r²SCAN+U shifted to the HSE06 gap run on CaCl8Li2U [P-1] finished: direct absorption onset at α = 1 μm⁻¹ = 4.57 eV, computed E_onset − Eg = 1.29 eV, direct absorption onset at α = 10 μm⁻¹ = 4.96 eV, direct absorption coefficient at 589 nm = 0.00 per μm, ideal solar conversion efficiency of a 0.5 micron thick PV cell without phonon-assisted absorption = 0.2 %
r2SCAN run on Y4MgPdZn2 [R-3m] (remark: metallic, and in good metals electrons carry most of the heat) finished: B/G = 2.17, longitudinal sound velocity vL = 4.34 km s⁻¹, transverse elastic wave velocity vt = 2.32 km s⁻¹, mean sound speed = 2.59 km s⁻¹, Debye characteristic temperature = 270 K, theoretical minimum κL = 0.61 W/mK
r2SCAN run on CLa2NiPt [P4/mmm] finished: unscreened plasma energy of the conduction electrons = 4.22 eV, minimum unscreened plasma energy over polarizations = 3.63 eV, lowest plasmon energy = 7.63 eV, fraction of incident sunlight absorbed by an opaque specimen = 48 %, T_lum (film thickness 10 nm) = 31 %, hyperbolic spectral bandwidth Δ(ħω) = 0.00 eV
r2SCAN run on PdPt2Si2Y [P-3m1] finished: average Y Bader charge = 1.88 e, average Pd Bader charge = -0.20 e, average Pt Bader charge = -1.79 e, average Si Bader charge = 0.95 e
r²SCAN+U+rVV10 run on As2F13FeH3O [Pnma] finished: iron electric field gradient (Vzz) = 10.9 ×10²¹ V/m², Fe-site field-gradient asymmetry parameter = 0.19, oxygen electric field gradient (Vzz) = -16.9 ×10²¹ V/m², O-site field-gradient asymmetry parameter = 0.03, O NQCC (absolute value) = 10.5 MHz, highest NQR transition frequency for O = 3.14 MHz
r²SCAN+rVV10 run on Ag5Br12Pu [C2/m] finished: volume per atom = 28.1 A^3/atom
r2SCAN run on AgCuSb [F-43m] finished: Bader volume averaged over Cu sites = 13.4 Å^3, Bader volume averaged over Ag sites = 19.3 Å^3, Bader volume averaged over Sb sites = 25.7 Å^3
r2SCAN run on Sc5Se4 [I4/m] finished: computed energy band gap = 0.00 eV
r2SCAN run on CSc3Se2 [Immm] finished: ε″ (interband, 0.5 eV) = 9.1, ε″ (interband, 0.75 eV) = 1.1, ε″ (interband, 1 eV) = 0.22, ε″ (interband, 1.25 eV) = 0.22, ε″ (interband, 1.5 eV) = 0.39, ε″ (interband, 2 eV) = 4.8
r2SCAN run on Hf2Pd3Sc [Imma] finished: hyperbolic spectral bandwidth Δ(ħω) = 0.00 eV, average interband ε₂ between 800 and 2500 nm = 36
r²SCAN with spin–orbit coupling run on C5H12N2S [C2/c] finished: hole-band spin splitting = 0.00 meV, VB spin-splitting coefficient α = 0.00 eV Å, magnitude of the conduction-band spin splitting = 0.00 meV, spin-splitting parameter α of the conduction band = 0.00 eV Å
r²SCAN+rVV10 run on C14H16N2OPd [P-1] finished: Bader volume averaged over N sites = 11.7 Å^3, Bader volume averaged over H sites = 6.5 Å^3, Bader volume averaged over Pd sites = 19.8 Å^3, Bader volume averaged over C sites = 9.8 Å^3, Bader volume averaged over O sites = 17.1 Å^3